DFT results

Ba4Ti3O10 [I4/mmm] by r²SCAN + spin-orbit coupling => r2SCAN gap with the coupling 2.15 eV